PBE+U predicts that VRb₄O₄ (P1̄, No. 2) has a cell volume per atom of 22 Å3/atom.

DFT-LDA gives ordered In₀.₅Al₀.₅P₀.₅Sb₀.₅ (R3m, No. 160) (+1.5% biaxial strain parallel to (0001)) a cell volume per atom of 27 Å3/atom.